Calculated properties

r²SCAN+rVV10 predicts that Cu2VSe4 [P-42m, No. 111] has an interband contribution to ε2 at 3 eV of 6.7 and an interband contribution to ε2 at 5 eV of 4.1.